We ran DFT-r2SCAN on GaAl6N7 (R3m) (+1% biaxial strain in the (0001) plane) and found that its computed smallest direct gap is 3.753 eV.
When Sn₃GeO₈ (C2/m) ((001) in-plane biaxial strain of +2%) is calculated with rigid-ion Morse (force field), the volume is 11.5 Å³ per atom.